When the F_O–Y_Hf center in HfO₂ (space group Pca2₁) (charge -1, spin 1/2, on the O site with 3 Hf at a mean 2.10 Å, about C1 symmetry, nucleus: O with 3 Hf at 2.05 to 2.17 Å and 1 Y at 2.91 Å, 2.17 Å from the atom with the most spin) is calculated with DD-PBE0 on HSE06 geometries (remark: this charge is never the stable one; the electron may be partly the host's own), the isotropic ¹⁷O hyperfine coupling a is -12.6 MHz, the axial ¹⁷O hyperfine coupling b (A∥ = a + 2b) is -5.60 MHz, the quadrupole coupling eQVzz/h of ¹⁷O is 1.77 MHz and the net spin on the atom (in its Voronoi cell) is 0.071 electrons.
When Be on Ga's site next to Ti on Ga's site in beta-Ga2O3 (space group C2/m) (charge +1, spin 1/2, on the Ga site with 4 O at a mean 1.84 Å and the Ga site with 6 O at a mean 2.00 Å, about Cs symmetry, nucleus: O with 1 Be at 1.59 Å and 2 Ga at 1.83 to 1.94 Å, 2.68 Å from the atom with the most spin, mean of 2 alike) is calculated with r2SCAN on HSE06 geometries (remark: in a test radical the isotropic part was over 25% off the all-electron value), the isotropic ¹⁷O hyperfine coupling a is -5.95 MHz and the axial ¹⁷O hyperfine coupling b (A∥ = a + 2b) is -7.89 MHz.
We ran DD-PBE0 on HSE06 geometries on Nb_Zr in monoclinic ZrO₂ (charge 0, spin 1/2, about C1 symmetry, nucleus: O with 1 Nb at 2.05 Å and 2 Zr at 2.05 to 2.17 Å, 2.05 Å from the atom with the most spin) and found that its isotropic ¹⁷O hyperfine coupling a is 2.43 MHz, its axial ¹⁷O hyperfine coupling b (A∥ = a + 2b) is -3.46 MHz, its quadrupole coupling eQVzz/h of ¹⁷O is -1.35 MHz and its net spin on the atom (in its Voronoi cell) is 0.029 electrons.
We ran HSE06 on Ga on Al's site next to Mg on Al's site in α-Al2O3 (space group R-3c) (charge +2, spin 3/2, about C1 symmetry, nucleus: O with 4 Al at 1.87 to 2.02 Å, 4.47 Å from the atom with the most spin) and found that its isotropic ¹⁷O hyperfine coupling a is -6.41 MHz, its axial ¹⁷O hyperfine coupling b (A∥ = a + 2b) is -7.43 MHz, its quadrupole coupling eQVzz/h of ¹⁷O is -0.98 MHz, its field-gradient asymmetry η is 0.82, its net spin on the atom (in its Voronoi cell) is 0.126 electrons and its net s spin on the atom (in its PAW sphere) is 0.003 electrons.